First-principles data

Task: estimate the r2SCAN result for substitutional B on Si sites at the WSi₂(110)/TiN(111) interface (tetragonal WSi₂, Ti-terminated TiN) (one solute atom per 0.71 nm², with TiN strained 1.2% and 0.4% to fit a 4:9 surface-cell match at 0.2° rotation) (remark: not checked against measurements; an idealized interface, with no sites tried inside the TiN; the conductor would break within itself first).
Answer: bulk-to-free-surface segregation energy of a substitutional solute, bulk WSi₂ to WSi₂ fracture surface (negative ⇒ segregation favoured) -0.06 eV